Simulation summary

We ran r2SCAN + spin-orbit coupling on mobile holes (h⁺) in chalcopyrite zinc tin nitride (space group #122) (remark: The undoped crystal's own electrons and holes change the coefficient by 10 μV/K or more up to 10¹⁹ per cm³ at 600 K and up to 10²⁰ at 900 K, and the second set's often at heavier doping and lower temperature too. Those values, of which some even have their sign reversed, hang on the gap, and on giving electrons and holes the same relaxation time. r2SCAN usually makes a gap too narrow. HSE06 gives these bands a gap of 1.18 eV) and found that its Seebeck coefficient at 900 K (doping 1e+18 per cm³) is -126 μV/K, its Seebeck coefficient at 900 K (doping 1e+19 per cm³) is 150 μV/K, its Seebeck coefficient at 900 K (doping 1e+20 per cm³) is 368 μV/K and its Seebeck coefficient at 900 K (doping 1e+21 per cm³) is 190 μV/K.
We ran r2SCAN + spin-orbit coupling on electrons in the conduction band of delafossite CuSmO2 and found that its Seebeck coefficient at 900 K (doping 1e+18 per cm³) is -696 μV/K, its Seebeck coefficient at 900 K (doping 1e+19 per cm³) is -498 μV/K, its Seebeck coefficient at 900 K (doping 1e+20 per cm³) is -303 μV/K and its Seebeck coefficient at 900 K (doping 1e+21 per cm³) is -133 μV/K.
When electrons in Rb6AlSb3 (space group P21/m) is calculated with HSE06 + spin-orbit coupling, the Seebeck coefficient at 900 K (doping 1e+18 per cm³) is -461 μV/K, the Seebeck coefficient at 900 K (doping 1e+19 per cm³) is -284 μV/K and the Seebeck coefficient at 900 K (doping 1e+20 per cm³) is -137 μV/K.
When mobile holes (h⁺) in Sr2BaS3 (space group #164) is calculated with r2SCAN + spin-orbit coupling, the Seebeck coefficient at 900 K (doping 1e+18 per cm³) is 749 μV/K, the Seebeck coefficient at 900 K (doping 1e+19 per cm³) is 551 μV/K, the Seebeck coefficient at 900 K (doping 1e+20 per cm³) is 356 μV/K and the Seebeck coefficient at 900 K (doping 1e+21 per cm³) is 180 μV/K.
We ran r2SCAN + spin-orbit coupling on electrons in the conduction band of cesium tetrachloroaluminate (space group #62) and found that its Seebeck coefficient at 900 K (doping 1e+18 per cm³) is -530 μV/K, its Seebeck coefficient at 900 K (doping 1e+19 per cm³) is -334 μV/K and its Seebeck coefficient at 900 K (doping 1e+20 per cm³) is -153 μV/K.
We ran HSE06 + spin-orbit coupling on mobile holes (h⁺) in fergusonite yttrium niobate and found that its Seebeck coefficient at 900 K (doping 1e+18 per cm³) is 799 μV/K, its Seebeck coefficient at 900 K (doping 1e+19 per cm³) is 601 μV/K, its Seebeck coefficient at 900 K (doping 1e+20 per cm³) is 404 μV/K and its Seebeck coefficient at 900 K (doping 1e+21 per cm³) is 218 μV/K.
We ran r2SCAN + spin-orbit coupling on mobile holes (h⁺) in tricalcium tungstate (space group #148) (remark: The holes are so heavy that they may hop rather than move in bands, which the calculation assumes) and found that its Seebeck coefficient at 900 K (doping 1e+18 per cm³) is 860 μV/K, its Seebeck coefficient at 900 K (doping 1e+19 per cm³) is 662 μV/K, its Seebeck coefficient at 900 K (doping 1e+20 per cm³) is 464 μV/K and its Seebeck coefficient at 900 K (doping 1e+21 per cm³) is 265 μV/K.
When mobile holes (h⁺) in GaCsS2-mC16 is calculated with r2SCAN + spin-orbit coupling, the Seebeck coefficient at 900 K (doping 1e+18 per cm³) is 808 μV/K, the Seebeck coefficient at 900 K (doping 1e+19 per cm³) is 609 μV/K, the Seebeck coefficient at 900 K (doping 1e+20 per cm³) is 412 μV/K and the Seebeck coefficient at 900 K (doping 1e+21 per cm³) is 220 μV/K.
We ran HSE06 + spin-orbit coupling on mobile holes (h⁺) in AlZnON (space group #29) and found that its Seebeck coefficient at 900 K (doping 1e+18 per cm³) is 788 μV/K, its Seebeck coefficient at 900 K (doping 1e+19 per cm³) is 590 μV/K, its Seebeck coefficient at 900 K (doping 1e+20 per cm³) is 391 μV/K and its Seebeck coefficient at 900 K (doping 1e+21 per cm³) is 193 μV/K.
We ran HSE06 + spin-orbit coupling on electrons in the conduction band of ammonium tetrafluorogallate (space group #140) and found that its Seebeck coefficient at 900 K (doping 1e+18 per cm³) is -552 μV/K, its Seebeck coefficient at 900 K (doping 1e+19 per cm³) is -355 μV/K and its Seebeck coefficient at 900 K (doping 1e+20 per cm³) is -170 μV/K.
When mobile holes (h⁺) in NbTiLaO6 (space group #5) is calculated with r2SCAN + spin-orbit coupling, the Seebeck coefficient at 900 K (doping 1e+18 per cm³) is 850 μV/K, the Seebeck coefficient at 900 K (doping 1e+19 per cm³) is 651 μV/K, the Seebeck coefficient at 900 K (doping 1e+20 per cm³) is 453 μV/K and the Seebeck coefficient at 900 K (doping 1e+21 per cm³) is 258 μV/K.
We ran HSE06 + spin-orbit coupling on electrons in the conduction band of BiLaO4 (space group #88) and found that its Seebeck coefficient at 900 K (doping 1e+18 per cm³) is -552 μV/K, its Seebeck coefficient at 900 K (doping 1e+19 per cm³) is -356 μV/K, its Seebeck coefficient at 900 K (doping 1e+20 per cm³) is -172 μV/K and its Seebeck coefficient at 900 K (doping 1e+21 per cm³) is -58 μV/K.